{"compound": "Ga2AlAs2Sb", "space_group": "I-4m2", "system": "(100) surface, 8.4 Å film", "method": "MACE-MPA-0 (machine-learned potential)", "surface energy [J/m²]": 0.50}